{"compound": "ZnPb2HgS4", "space_group": "P-42m, tetragonal", "system": "on the lattice of ZnCd2HgS4", "method": "HSE06 hybrid DFT", "computed band gap [eV]": 1.03}
{"compound": "Nb2RuNi", "space_group": "P4/mmm", "method": "HSE06 hybrid DFT", "N(E) within ~0.2 eV of E_F [states/eV per atom]": 0.709, "⟨v_F⟩ [10⁵ m/s]": 5.908}